Calculations on LaBi2Sb (space group #12) with PBEsol yield a lattice constant a of 6.734 angstrom, a b-axis length of 6.746 angstrom, a unit-cell edge length c of 5.132 angstrom, a ρ of 9.667 g/cc, an avg. NN distance rNN of 3.367 angstrom and an average distance from Sb to its 12 nearest neighbors of 3.458 angstrom.

Calculations on Sc3Pd2Au (space group #123) with r²SCAN+rVV10 yield an E_f of -0.90 eV/atom.

Calculations on VFeCoGe (space group #216) with SevenNet-l3i5 (machine-learned potential) yield a volume per atom of 11.9 A^3/atom.

Calculations on Ta2CuRuNi2Ga2 (space group #21) with r²SCAN yield a volume per atom of 13.7 A^3/atom.

With PBEsol, we obtain for Y3PdAg2 (space group #164) an intrinsic resistivity at 300 K of 21.0 μΩ-cm.

Calculations on Be2Zn3Se5 (space group #160) with LMBJ yield a calculated band gap Eg of 3.29 eV.

Calculations on molybdenum dinitride (space group #187) (at a pressure of 2.5 GPa) with r²SCAN yield a lowest Γ-point phonon frequency excluding acoustic modes (imaginary reported as negative) of 577.7 cm^-1, an average lattice thermal conductivity at 300 K of 163.9 W/m-K, a phonon thermal conductivity perpendicular to the c-axis at 300 K of 151.2 W/m-K, a lattice thermal conductivity in the c direction at 300 K of 189.3 W/m-K and a Tr(κL)/3 at 300 K with zero isotopic mass variance of 227.4 W/m-K.

With r²SCAN+rVV10, we obtain for Mo2Co2PtNi (space group #123) an electronic DOS in a window of about ±0.2 eV centered on the Fermi energy of 0.844 states/eV per atom.

With PET-OMat-S (machine-learned potential), we obtain for Ru3IrGeSi3 (space group #146) a volume per atom of 13.8 A^3/atom.

Calculations on Mg2Hg5S7 (space group #160) with HSE06 yield a calculated direct band gap of 0.996 eV.

With r²SCAN, we obtain for NaSbTe2 (space group #166) a volume per atom of 31.7 A^3/atom.

With HSE06, we obtain for AuGaO2 (space group #194) a lowest Γ-point phonon frequency excluding acoustic modes (imaginary reported as negative) of 50.55 cm^-1.

Calculations on SrBeSbH (space group #156) ([0001] axis strained uniaxially by -3%) with HSE06 yield a volume per atom of 18.6 A^3/atom.

With PET-MAD-S 1.6+D3(BJ) (machine-learned potential), we obtain for ordered Ba0.75Ca0.25Te (space group #65) (remark: without LO-TO splitting) a highest-frequency Γ mode without LO–TO splitting of 162 cm^-1.

Calculations on WZn2Ga (space group #123) with HSE06 (remark: without LO-TO splitting) yield a highest-frequency Γ mode without LO–TO splitting of 228 cm^-1.

With r²SCAN, we obtain for BiSbO3 (space group #33) ([100] axis strained uniaxially by +1.5%) a ΔE vs. the undeformed cell of 0.906 meV atom⁻¹ and a uniaxial stress (tension positive) of 1.098 GPa.

Calculations on InGa5P5Sb (space group P3m1) with HSE06 yield a volume per atom of 22.6 A^3/atom.

With PBEsol, we obtain for hexagonal yttrium sesquioxide (space group #164) a static dielectric constant κ of 19.5. Measurements on Y2O3 (cubic, Ia-3) find a static permittivity of 15.

Calculations on CuHg2BS4 (space group #82) with PET-OMat-S (machine-learned potential) yield a VRH shear modulus G of 26.55 GPa, a Young's modulus (Voigt–Reuss–Hill average) of 70.66 GPa, a C11 of 97.08 GPa, a C12 of 58.42 GPa, a C13 of 59.17 GPa and a C33 of 81.19 GPa.

Calculations on Mn2AlSi2 (space group #164) with MACE-MPA-0 (machine-learned potential) (remark: not the ground state) yield a bulk modulus B of 130 GPa.

Calculations on SnFe3Ge2 (space group #191) with HISS yield a volume per atom of 16.7 A^3/atom.

With HSE06, we obtain for BaCu3O4 (space group Cmmm) (+2% biaxial strain in the (010) plane) (remark: doubtful) a calculated band gap Eg of 2.65 eV.

Calculations on Ti2WAl (space group #123) with PET-OMat-S (machine-learned potential) yield a lowest Γ-point phonon frequency excluding acoustic modes (imaginary reported as negative) of 184.3 cm^-1.

Calculations on thortveitite (scandium pyrosilicate) with HSE06 yield a calculated band gap Eg of 6.41 eV.